mBJ run on RbBe2BO3F2 [R32], -2% uniaxial strain along [0001] finished: mean electron mass = 0.65 electron masses
DFT-r2SCAN run on monoclinic PbSnI4 [P2/m] finished: mean electron mass = 0.34 electron masses
DFT-PBEsol run on β-Ge3N4 [P63/m], +2.25% uniaxial strain along [1-100] finished: mean electron mass = 0.24 electron masses
DFT-PBEsol run on monoclinic Ga2ScYO6 [P21/c], -3% (001) biaxial strain finished: mean electron mass = 0.40 electron masses